DFT results

compound & system & theory & remark & net Bader charge of the carbon atom under attack [e] & net Bader charge of the other C atom of the double bond [e] & net Bader charge on the reacting molecule's Br [e] & net Bader charge on the transferring H [e] \\
\hline
amorphous C96H54 (a-C:H, [H] = 36 at.%) & reaction C=C + HBr → C(Br)-CH of one molecule with one C=C bond, at one 1.35 Å bond picked for a low transition state, with the attacked C bonded to 1 H and 2 C, and the double bond's other C to 1 H and 2 C at angles of 118° and 125° to the bond, at the transition state & r2SCAN+rVV10 & the glass is a bond-switching model; the highest of 2 saddles & 0.04 & 0.01 & -0.64 & 0.05 \\